Task: estimate the r²SCAN result for an O vacancy with added Cl near the interface of amorphous HfO2 on amorphous In2O3 (2.4 Å into the amorphous In2O3 from interface 1) (remark: one site in one model; a lower structure may be missing; not checked against measurements).
Answer: Cl binding energy with E_F at the valence band edge of a-In2O3 (free-atom reference, positive = bound) 0.08 eV, binding energy of Cl relative to a free Cl atom (positive if bound), Fermi level at midgap of amorphous In2O3 0.64 eV and energy released on binding a free Cl atom, with the Fermi level at the conduction-band minimum of amorphous In2O3 1.20 eV